formula & space group & case & theory & remark & result \\
\hline
fourth transition state in the aqueous cleavage of the Si-N bond of Si(NH2)F2-N(SiH3)2 (a cluster model of silicon nitride) by HO2⁻ (keeping its O-O bond) & - & 3 further explicit waters, etchant at 1 mol/L, associative path; at this point: 2 H transfers & ωB97M-V/SMD//B3LYP-D4 & - & Wiberg bond index (WBI) for the Si-N bond to the departing group 0.61; partial charge on the central Si from IAO population analysis 1.84 e; partial charge on the leaving nitrogen from intrinsic atomic orbital analysis -1.32 e \\
intermediate for In-N bond breaking in InN wet etching by aqueous F⁻ (cluster model InF$_2$(H$_2$O)-NHIn(OH)$_2$(H$_2$O)) & - & 3 further explicit waters, etchant at 1 mol/L, a path on which the metal first binds the new group; at this point: with the bond whole and a new group other than water on the metal & B3LYP-D4/C-PCM & - & In-N bond distance (bond to the leaving group) 2.204 Å \\
oxalic-acid-induced rupture of the Ti-O linkage in the Ti(OH)$_3$-OTi(OH)$_3$ cluster (a model of TiO$_2$) in aqueous solution & - & explicit solvation by 3 further H2O, 1 mol dm⁻³ etchant, mechanism in which the metal first coordinates the new ligand & ωB97M-V/SMD//B3LYP-D4 & this method missed its lab check; includes the metal's uptake of water; the metal may hold too few waters; forms with a further bridge, which can be much lower, were left out & reactant-complex free energy at 25 °C, referenced to the free reactants -18.3 kJ mol⁻¹; G(TS1) − G(separated reactants) for Ti–O formation at 25 °C 7.4 kJ mol⁻¹; relative free energy ΔG of IM1 at 25 °C (bond still intact, new ligand other than water at the metal centre, separated reactants taken as zero) -34.4 kJ mol⁻¹; second-intermediate free energy referenced to the free reactants (bond not yet broken, entering group other than water bonded to the metal, 25 °C) -80.8 kJ mol⁻¹; Gibbs free energy of TS3 (Ti-O bond cleavage) relative to the separated reactants at 25 °C -29.8 kJ mol⁻¹; Gibbs free energy of the product complex relative to the separated reactants at 25 °C -54.7 kJ mol⁻¹ \\
cubic diamond (C) & - & O–vacancy pair, charge +1, spin 1/2, about Cs symmetry, nucleus: C with 3 C at 1.49 to 1.51 Å, with the most spin, mean of 2 alike & HSE06 hybrid DFT & may be spin-contaminated & A(¹³C) principal value (smallest in magnitude) 141 MHz; middle principal component of the carbon-13 HFC tensor (ordered by magnitude) 141 MHz; ¹³C hyperfine tensor eigenvalue with the largest absolute value 328 MHz; core-polarization contribution to the ¹³C isotropic hyperfine coupling constant -71.3 MHz \\
rearranged form of amorphous Si3N4 with F and NH & - & one impact of a neutral 35 eV Ar atom, incident along the normal, on a line that passes 1.77 Å from H 0.7 Å above the top and 1.30 Å from N at the top, slab at 0 K & r2SCAN molecular dynamics & not checked against measurements; one trajectory, not a mean; a learned potential made the glass & exit energy of the reflected Ar 2.66 eV; reflected Ar energy as a percentage of its incident energy 7.6 %; angle of reflection θ$_r$ of Ar relative to the normal 29 degrees; angular deflection of the scattered argon from its initial direction 151 degrees \\
AlP & F$\bar{4}$3m & O substituting for P at an intrinsic stacking fault (ISF) on (111), charge state +1, relative to its bulk site on the lower-energy side of the polar fault & HSE06 on r2SCAN geometries (VASP) & not checked against measurements; uncertain by about 0.005 eV from the potential step across the fault & site energy E$_{site}$ in hexagonal (ABA) stacking at a distance of 0.4 Å from the central plane of the fault in the anion-face direction 0.002 eV; site energy at 2.8 Å from the fault center toward the cation face (hexagonal stacking) -0.041 eV \\
monoclinic HfO$_2$ & - & Sr atom occupying a Hf lattice site next to a Ta atom occupying a Hf lattice site, net charge -1 e & r2SCAN meta-GGA & such values missed their lab check & defect-induced change in the 1s binding energy of one oxygen atom 3.2 Å from the center of the defect (initial-state model, relative to the perfect crystal) -0.36 eV; defect-induced change in the 1s binding energy of one oxygen atom 3.3 Å from the center of the defect (initial-state model, relative to the perfect crystal) -0.60 eV; defect-induced change in the 1s binding energy of one oxygen atom 3.4 Å from the center of the defect (initial-state model, relative to the perfect crystal) 0.03 eV; defect-induced change in the 1s binding energy of one oxygen atom 3.6 Å from the center of the defect (initial-state model, relative to the perfect crystal) -0.64 eV; defect-induced change in the 1s binding energy of one oxygen atom 3.8 Å from the center of the defect (initial-state model, relative to the perfect crystal) 0.13 eV; defect-induced change in the 1s binding energy of one oxygen atom 4.0 Å from the center of the defect (initial-state model, relative to the perfect crystal) -0.66 eV \\
H:Si$_{0.5}$Ge$_{0.5}$(100)-2×1 (two H per dimer, one on each atom) & - & reaction Si-H* + Sn(NMe2)4 → Si-Sn(NMe2)3* + HNMe2 (ligand exchange on a hydrogen-ended surface), slab model with a 1.22 nm² lateral cell & HSE06-D3(BJ)//r2SCAN+rVV10 & not checked against measurements; includes a rearrangement after desorption; one random arrangement of the alloy; the saddle may be that of another motion & energetic span of the reaction path, desorption included (largest rise from any state to a later one) 0.49 eV \\
Si(100)-(2×1) saturated with coadsorbed NH$_2$ and H (one of each per dimer, NH$_2$ in a same-side arrangement along the row) & - & etch step (*Si)2(*SiH)Si(NH2) + HCl(g) → (*Si)2SiCl(NH2) + *SiH2 (HCl breaking the Si-Si dimer bond), simulation box with 1.18 nm² in-plane area & transition-state theory on HSE06-D3(BJ)//r2SCAN+rVV10 & r2SCAN+rVV10 missed its lab check on barriers; a higher saddle may lie on the way & log₁₀ of the barrier-crossing rate (s⁻¹ per free site) from the gas phase at 250 °C and 1 Torr -3.3; log₁₀ of the barrier-crossing rate (s⁻¹ per free site) from the gas phase at 600 °C and 1 Torr -0.7 \\
amorphous GaZnO_x (Ga/Zn = 1/5) & - & O atom (bonded to 1 Ga and 3 Zn; 3.31 Å from the defect) at an O vacancy with one H 2.4 Å away (charge -1; as H on metal; the missing O was bonded to 4 Zn; the metals nearest to the vacant site are Zn at 1.6 Å, Zn at 1.6 Å, Zn at 1.8 Å, Zn at 2.3 Å and Zn at 3.2 Å) & HSE06 on r2SCAN geometries & such values missed their lab check; a learned potential made the glass; the structure isn't a minimum in HSE06; it may ionize in a larger cell; metals trap two of the electrons, and in HSE06 such forms are almost never as stable as charge +1 & ¹⁷O quadrupolar coupling constant C_Q 2.79 MHz \\
monoclinic ZrO2 & P21/c & S on O's site, charge +3, spin 1/2, on the O site with 3 Zr at a mean 2.09 Å, about C1 symmetry, nucleus: Zr with 7 O at 2.02 to 2.38 Å, 3.46 Å from the atom with the most spin & PBEsol on HSE06 geometries & this charge is never the stable one & ⁹¹Zr quadrupole coupling constant C$_Q$ 35.0 MHz; net spin within the atom's Voronoi cell 0.010 electrons \\
amorphous InGaO_x (In/Ga = 1/1) & - & Ga atom (bonded to 4 O; 3.86 Å from the defect) at an O vacancy holding one H (charge -1; as H on metal; the missing O was bonded to 3 In and 1 Ga; nearest metals Ga at 1.5 Å, In at 2.4 Å, In at 2.4 Å, In at 2.5 Å and Ga at 3.6 Å) & r2SCAN meta-GGA & not checked against measurements; a learned potential made the glass; it may ionize in a larger cell; metals trap two of the electrons, and in HSE06 such forms are almost never as stable as charge +1; without the cell's charged background, about 0.2 eV higher per unit of positive charge; with the core hole its sign may differ & ΔE$_B$(Ga 1s, initial state) with respect to the pristine-film Ga average 0.43 eV; Ga 1s binding energy shift in the initial-state approximation, relative to the same atom without the defect -0.16 eV \\